Relaxed structures from a DFT study of the reaction H2O* → OH* + H* on Ir(111) precovered with 1.9 hfac per nm²

They can include metastable forms and reference structures, such as a clean host or a free molecule. Learned potentials proposed many of the starting structures, and made any amorphous part.

A slab (C15F18H3Ir150O6), relaxed in rev-vdW-DF2 with the first 100 atoms held:
192
Lattice="13.643 0 0 -6.8215 11.8152 0 0 0 30" pbc="T T F"
Ir 1.364 0.788 6
Ir 4.093 0.788 6
Ir 6.821 0.788 6
Ir 9.55 0.788 6
Ir 12.279 0.788 6
Ir 0 3.151 6
Ir 2.729 3.151 6
Ir 5.457 3.151 6
Ir 8.186 3.151 6
Ir 10.914 3.151 6
Ir -1.364 5.514 6
Ir 1.364 5.514 6
Ir 4.093 5.514 6
Ir 6.822 5.514 6
Ir 9.55 5.514 6
Ir -2.729 7.877 6
Ir 0 7.877 6
Ir 2.729 7.877 6
Ir 5.457 7.877 6
Ir 8.186 7.877 6
Ir -4.093 10.24 6
Ir -1.364 10.24 6
Ir 1.364 10.24 6
Ir 4.093 10.24 6
Ir 6.822 10.24 6
Ir 0 0 8.228
Ir 2.729 0 8.228
Ir 5.457 0 8.228
Ir 8.186 0 8.228
Ir 10.914 0 8.228
Ir -1.364 2.363 8.228
Ir 1.364 2.363 8.228
Ir 4.093 2.363 8.228
Ir 6.822 2.363 8.228
Ir 9.55 2.363 8.228
Ir -2.729 4.726 8.228
Ir 0 4.726 8.228
Ir 2.729 4.726 8.228
Ir 5.457 4.726 8.228
Ir 8.186 4.726 8.228
Ir -4.093 7.089 8.228
Ir -1.364 7.089 8.228
Ir 1.364 7.089 8.228
Ir 4.093 7.089 8.228
Ir 6.821 7.089 8.228
Ir -5.457 9.452 8.228
Ir -2.729 9.452 8.228
Ir 0 9.452 8.228
Ir 2.729 9.452 8.228
Ir 5.457 9.452 8.228
Ir 0 1.575 10.456
Ir 2.729 1.575 10.456
Ir 5.457 1.575 10.456
Ir 8.186 1.575 10.456
Ir 10.914 1.575 10.456
Ir -1.364 3.938 10.456
Ir 1.364 3.938 10.456
Ir 4.093 3.938 10.456
Ir 6.822 3.938 10.456
Ir 9.55 3.938 10.456
Ir -2.729 6.301 10.456
Ir 0 6.301 10.456
Ir 2.729 6.301 10.456
Ir 5.457 6.301 10.456
Ir 8.186 6.301 10.456
Ir -4.093 8.665 10.456
Ir -1.364 8.665 10.456
Ir 1.364 8.665 10.456
Ir 4.093 8.665 10.456
Ir 6.821 8.665 10.456
Ir -5.457 11.027 10.456
Ir -2.729 11.027 10.456
Ir 0 11.027 10.456
Ir 2.729 11.027 10.456
Ir 5.457 11.027 10.456
Ir 1.364 0.788 12.684
Ir 4.093 0.788 12.684
Ir 6.821 0.788 12.684
Ir 9.55 0.788 12.684
Ir 12.279 0.788 12.684
Ir 0 3.151 12.684
Ir 2.729 3.151 12.684
Ir 5.457 3.151 12.684
Ir 8.186 3.151 12.684
Ir 10.914 3.151 12.684
Ir -1.364 5.514 12.684
Ir 1.364 5.514 12.684
Ir 4.093 5.514 12.684
Ir 6.822 5.514 12.684
Ir 9.55 5.514 12.684
Ir -2.729 7.877 12.684
Ir 0 7.877 12.684
Ir 2.729 7.877 12.684
Ir 5.457 7.877 12.684
Ir 8.186 7.877 12.684
Ir -4.093 10.24 12.684
Ir -1.364 10.24 12.684
Ir 1.364 10.24 12.684
Ir 4.093 10.24 12.684
Ir 6.822 10.24 12.684
Ir 0.003 0.034 14.909
Ir 2.739 0.005 14.91
Ir 10.917 0.004 14.903
Ir 6.809 2.345 14.907
Ir 9.579 2.342 14.933
Ir 1.367 2.374 14.949
Ir 4.109 2.366 14.941
Ir 12.279 2.355 14.909
Ir -2.726 4.721 14.873
Ir 0.022 4.712 14.911
Ir 2.744 4.726 14.901
Ir 5.451 4.732 14.909
Ir 8.184 4.718 14.885
Ir -4.095 7.093 14.877
Ir -1.363 7.103 14.912
Ir 1.376 7.085 14.896
Ir 6.803 7.083 14.918
Ir -5.461 9.461 14.875
Ir -2.721 9.46 14.904
Ir -0.014 9.456 14.923
Ir 2.724 9.452 14.882
Ir 5.454 9.455 14.893
Ir -1.368 11.808 14.904
Ir 1.37 11.801 14.936
Ir 4.095 7.105 14.967
Ir -1.403 3.983 17.048
Ir 0.008 1.558 17.126
Ir 2.737 1.561 17.068
Ir 5.485 1.602 17.125
Ir 8.21 1.597 17.061
Ir 1.328 3.95 17.116
Ir 6.857 3.949 17.055
Ir 9.545 3.956 17.077
Ir -2.757 6.294 17.058
Ir -0.028 6.303 17.052
Ir 5.474 6.336 17.136
Ir 8.208 6.294 17.07
Ir -1.368 8.646 17.131
Ir 1.338 8.642 17.065
Ir -4.132 8.651 17.051
Ir 4.051 8.688 17.121
Ir 6.852 8.664 17.061
Ir -5.458 11.012 17.064
Ir 2.672 10.989 17.095
Ir 5.502 10.992 17.099
Ir 4.109 3.946 17.152
Ir 2.69 6.293 17.187
Ir -2.772 11.004 17.167
Ir -0.02 11.053 17.188
Ir 10.916 1.576 17.324
O 3.574 10.145 18.845
O 1.46 4.492 19.046
C 4.717 10.975 19.035
O 5.854 1.197 19.063
O -0.364 1.67 19.119
C 2.54 5.347 19.109
C -0.771 11.649 19.116
C 3.815 4.452 19.234
O 5.62 6.054 19.21
O -1.666 8.637 19.212
C -2.184 10.992 19.238
C 11.08 0.578 19.259
C 11.956 1.717 19.314
C 5.018 5.08 19.735
C -2.227 9.635 19.738
H 10.143 0.668 19.816
H 3.554 3.555 19.811
H -2.826 11.662 19.824
F -1.519 4.032 19.913
F 5.77 9.058 20.024
F 1.122 6.943 20.196
C 5.546 10.383 20.192
F 8.049 0.355 20.327
C 11.559 2.853 20.273
F 10.222 3.036 20.348
C 2.31 6.311 20.292
F 0.593 10.076 20.333
F 6.742 10.989 20.332
C 0.151 11.352 20.318
F 3.279 7.253 20.38
F -4.11 8.528 20.637
F 6.916 4.012 20.652
C 5.725 4.55 21.008
C -3.041 9.277 21.006
F 4.871 10.532 21.359
F 12.007 2.554 21.512
F 2.315 5.622 21.463
F -0.518 11.559 21.484
F 5.006 3.603 21.634
F -3.497 10.368 21.644
F 5.953 5.558 21.867
F -2.292 8.559 21.857
